1. monoclinic C8H3Cl2FN2 in P21/c: r2SCAN+rVV10 mean Bader atomic volume of carbon 8.8 Å^3, mean Bader atomic volume of hydrogen 5.9 Å^3, mean Bader atomic volume of nitrogen 15.3 Å^3, mean Bader atomic volume of chlorine 28.8 Å^3, mean Bader atomic volume of fluorine 15.7 Å^3
2. hexagonal YbCsS2 in P63/mmc: r2SCAN+rVV10 V_zz at the Cs nucleus -18.6 ×10²¹ V/m², cesium electric field gradient (EFG) asymmetry parameter 0.00, modulus of the cesium nuclear quadrupole coupling e²Qq/h 1.55 MHz, Cs NQR frequency ν_NQR (highest line) 0.331 MHz, V_zz at the S nucleus 1.79 ×10²¹ V/m², sulfur electric field gradient (EFG) asymmetry parameter 0.09
3. Sc2PtCu in P4/mmm: DFT (r2SCAN) NN Sc–Cu separation 2.82 Å, NN Sc–Pt separation 2.82 Å
4. rhombohedral NiAg6Cl12 in R-3: r2SCAN+U+rVV10 D(E_F) 0.45 per eV per atom
5. Tm3Mn3Ga2Si in P-62m: DFT (r2SCAN) stiffness matrix element C11 144 GPa, stiffness matrix element C12 34.2 GPa, stiffness matrix element C13 58.1 GPa, stiffness matrix element C33 137 GPa, stiffness matrix element C44 82.6 GPa
6. ScNiPd in C2/m: DFT (r2SCAN) shear modulus μ 42.1 GPa, Young's modulus 115 GPa, Poisson's ratio σ 0.37, mass density 7.78 g cm⁻³, bulk modulus under hydrostatic loading 142 GPa, universal elastic anisotropy index 3.4
7. monoclinic Sn7Au4Sr3 in C2/m: DFT (r2SCAN) mean Bader atomic volume of strontium 19.6 Å^3, mean Bader atomic volume of gold 28.6 Å^3, mean Bader atomic volume of tin 26.7 Å^3
8. orthorhombic C2H7IN6 in Pna21: r2SCAN+rVV10 2p orbital population per C atom (occupied states) 2.4, DOS-weighted average of E − E_VBM over occupied C 2p states -6.11 eV, 1s orbital population per H atom (occupied states) 0.5, DOS-weighted average of E − E_VBM over occupied H 1s states -6.89 eV, 2p orbital population per N atom (occupied states) 3.1, DOS-weighted average of E − E_VBM over occupied N 2p states -5.72 eV
9. Ba4Au3Ge5 in P-6m2: DFT (r2SCAN) 4p orbital population per Ge atom (occupied states) 3.4, band center ε_4p − E_F of occupied Ge states -2.22 eV
10. orthorhombic InZn2Sc in Cmcm: DFT (r2SCAN) Re(ε) at 633 nm -2.7, ε_2 at 633 nm 22
11. orthorhombic PtBaGe in Pnma: DFT (r2SCAN) mean Bader atomic volume of barium 28.3 Å^3, mean Bader atomic volume of platinum 27.1 Å^3, mean Bader atomic volume of germanium 26.8 Å^3
12. cubic CuIrRhTa in F-43m: DFT (r2SCAN) stiffness matrix element C11 294 GPa, stiffness matrix element C12 252 GPa, stiffness matrix element C44 144 GPa